DFT results

- Rb3TaTe4 in No. 217: r2SCAN meta-GGA net spin moment 0.00 μB/atom
- Mn4Pt4N in No. 123: GGA-PBE net spin moment 0.00 μB/atom
- ThVB4 in No. 65: r2SCAN meta-GGA net spin moment 0.00 μB/atom
- Cs3RbSn4 in No. 11: r2SCAN meta-GGA net spin moment 0.00 μB/atom
- K3Ag3As2 in No. 166: HSEsol net spin moment 0.00 μB/atom
- Cs4Pb9 in No. 155: r2SCAN meta-GGA net spin moment 0.00 μB/atom
- YAlB4 in Pbam: r2SCAN meta-GGA net spin moment 0.00 μB/atom
- Li5CN3 in No. 155: r2SCAN meta-GGA net spin moment 0.00 μB/atom
- K4BeP2 in R-3m: LAK net spin moment 0.00 μB/atom
- Zr8Mo4O15(O2)(PO4)8 in No. 1: HSE06 hybrid DFT net spin moment 0.00 μB/atom
- PtSiS in No. 14: r2SCAN meta-GGA net spin moment 0.00 μB/atom
- ThV2O6 in No. 65: r2SCAN meta-GGA (remark: the magnetic order is undecided) net spin moment 0.22 μB/atom
- CsAuF4 in No. 127: r2SCAN meta-GGA net spin moment 0.00 μB/atom
- BiNiReO6 in P-1: r2SCAN+U net spin moment 0.00 μB/atom
- NaCuHf(CN2)3 in No. 173: r2SCANh net spin moment 0.00 μB/atom
- PF5 in P63/mmc: r2SCAN+D4 net spin moment 0.00 μB/atom
- La2SnTe4 in No. 122: r2SCAN+rVV10 net spin moment 0.00 μB/atom
- BaAu2O4 in I41/a: r2SCAN meta-GGA net spin moment 0.00 μB/atom
- Na2TlInF6 in Pc: r2SCAN meta-GGA net spin moment 0.00 μB/atom
- ZnFeO2 in No. 115: r2SCAN+U net spin moment 0.00 μB/atom
- Na10Ba2O7 in No. 8: GGA-PBEsol net spin moment 0.00 μB/atom
- Na2MgGeS4 in I-4: r2SCAN meta-GGA net spin moment 0.00 μB/atom
- Sr2OI2 in No. 72: r2SCAN meta-GGA net spin moment 0.00 μB/atom
- KCuHgS2 in No. 119: r2SCAN meta-GGA net spin moment 0.00 μB/atom
- Tl3AgCr4O14 in No. 15: r2SCAN+rVV10 net spin moment 0.00 μB/atom
- ScRh2Al in Fm-3m: r2SCAN meta-GGA net spin moment 0.00 μB/atom
- Ti2Mn2H in Imma: r2SCAN meta-GGA net spin moment 0.17 μB/atom
- KIrF6 in P42/m: r2SCAN meta-GGA net spin moment 0.00 μB/atom
- KC9 in No. 166: r2SCAN meta-GGA net spin moment 0.00 μB/atom
- LaTh2Zn9 in No. 166: r2SCAN meta-GGA net spin moment 0.00 μB/atom
- Cs3Ca2Br7 in No. 139: r2SCAN0 net spin moment 0.00 μB/atom
- CsMoCl4 in No. 63: r2SCAN+U+rVV10 net spin moment 0.00 μB/atom